Calculated properties

Q: What does r2SCAN give for HfTiNbVN4 (P2/m) (on the lattice of HfTiTaNbN4) (remark: doubtful)?
A: The density of states within about 0.2 eV of the Fermi level is 0.309 states/eV per atom, the spin polarisation near the Fermi level is -19.56 % and the largest spin moment on one atom is 1.957 μB.

Q: What does PET-OMat-S (machine-learned potential) give for the iridium platinum silicide IrPtSi2 (P21/m) (-3.6% biaxial strain in the (001) plane)?
A: The energy relative to the unstrained cell is 45.24 meV/atom and the mean in-plane stress, positive in tension is -14.10 GPa.

Task: estimate the PBE+D3(BJ) result for ordered SnS0.25Se1.5Te0.25 (Pm) (on the lattice of Mo4SSe6Te).
Answer: theoretical band gap 0.00 eV

Task: estimate the PBE result for GeSiN2O (Cc).
Answer: shortest distance from O to its first shell of neighbours 1.638 Å and longest distance from O to its first shell of neighbours 1.780 Å

Task: estimate the SCAN result for the niobium carbide NbC (P-6m2).
Answer: density of states within about 0.2 eV of the Fermi level 0.803 states/eV per atom and mean Fermi velocity 3.726 10⁵ m/s

Task: estimate the PBEsol result for AlBN2 (Cm) (+4.5% uniaxial strain along [010]).
Answer: electron effective mass 0.79 m_e

Q: What does SevenNet-0 (machine-learned potential) give for the In-Sn compound In3Sn2 (Fmmm) (+2.4% biaxial strain in the (001) plane, other dimensions held) (remark: doubtful: it relaxed to a cell whose proportions differ from the given one's by over 8%)?
A: The energy relative to the unstrained cell is 6.627 meV/atom and the mean in-plane stress, positive in tension is 1.514 GPa.

Q: What does PBEsol give for Sn2GeSi (P-4m2)?
A: The volume is 27.7 Å³/atom.

Q: What does PBE+D4 give for GaIn2PAs2 (I-4m2)?
A: The volume is 25.8 Å³/atom.

Q: What does r2SCAN give for a two-dimensional (2D) nanosheet of ordered NbSe0.5Te1.5 (+1.6% uniaxial strain along a shortest lattice vector, other dimensions held)?
A: The density of states within about 0.2 eV of the Fermi level is 0.690 states/eV per atom, the energy relative to the unstrained cell is 1.964 meV/atom and the uniaxial stress, positive in tension is 1.219 N/m.

Q: What does PET-MAD-S 1.6 (machine-learned potential) give for the indium aluminum oxide InAlO3 (R32) (+0.75% uniaxial strain along [1-100])?
A: The volume is 10.6 Å³/atom.

Task: estimate the PBEsol result for the chromium iron ruthenium nitride Cr2FeRuN (P4/mmm).
Answer: elastic constant C33 617.6 GPa and elastic constant C44 152.9 GPa

Q: What does r2SCAN give for a sheet of NbCoTe2 (+1% biaxial strain in its plane)?
A: The energy relative to the unstrained cell is 2.245 meV/atom and the mean in-plane stress, positive in tension is 1.164 N/m.

Q: What does PBEsol give for the titanium niobium nitride Ti5NbN6 (C2/m) (+1.5% biaxial strain in the (001) plane)?
A: The lattice constant a is 10.09 Å, the lattice constant b is 3.040 Å, the lattice constant c is 8.452 Å, the density is 5.936 g/cm³, the mean distance to the nearest neighbour is 2.100 Å and the shortest distance from Nb to its first shell of neighbours is 2.157 Å.

Task: estimate the GW (G0W0 from PBE) result for SnS2 (I-42d).
Answer: theoretical band gap 2.61 eV
Experimentally, SnS2 (CdI2 type, berndtite, P-3m1) has a band gap of 2.2 eV.

Q: What does PBEsol give for the indium niobium oxide InNbO4 (Cmmm)?
A: The electron effective mass is 0.63 m_e.

Task: estimate the PBEsol result for a sheet of NbTeSe (remark: doubtful).
Answer: work function 5.07 eV

Q: What does PBEsol give for the indium gallium aluminum phosphide In3Ga2AlP6 (P3m1)?
A: The volume is 22.7 Å³/atom.

Q: What does r2SCAN give for CsVMoO6 (Imma)?
A: The theoretical gap between filled and empty bands at the mesh's k-points, which can be wider than the band gap (0 if under 0.1 eV) is 1.64 eV.

Task: estimate the PBE+D3(BJ) result for beta-CuBr (P63mc).
Answer: formation energy -0.32 eV/atom
Measurements on CuBr (zincblende, F-43m) find a formation enthalpy of -105 kJ/mol (298 K).

Q: What does PBEsol give for MgSc2Se4 (Fd-3m) (on the lattice of MgSc2S4)?
A: The mean distance to the nearest neighbour is 2.451 Å and the mean distance from the Se site to its 4 nearest neighbours is 2.536 Å.

Task: estimate the MACE-MPA-0 (machine-learned potential) result for Au3TaS2Te2 (Cmm2) (-2.4% biaxial strain in the (010) plane).
Answer: volume 27.6 Å³/atom

Q: What does PBEsol give for HgZnSSe (R3m)?
A: The shear modulus (Hill average) is 21.12 GPa, the Young's modulus (Hill average) is 56.94 GPa, the elastic constant C11 is 94.12 GPa, the elastic constant C12 is 46.91 GPa and the elastic constant C13 is 43.00 GPa.

Task: estimate the SevenNet-l3i5 (machine-learned potential) result for ordered Mg0.5Cd0.25Zn0.25O (P4/mmm) (+3% biaxial strain in the (001) plane, other dimensions held).
Answer: energy relative to the unstrained cell 19.68 meV/atom and mean in-plane stress, positive in tension 8.721 GPa